First-principles data

an O vacancy with added 2 H near the interface of amorphous Al2O3 on β-Ga2O3(-201) (z = 1.1 Å into amorphous Al2O3, with z = 0 at interface 1) was studied in HSE06 (remark: one site in one model; includes a wider rearrangement of the stack; not checked against measurements), where its binding energy (positive if bound) relative to 2 separate atoms of interstitial H 5.3 Å into the amorphous Al2O3 (Fermi level at the CBM of β-Ga2O3) equals -0.27 eV.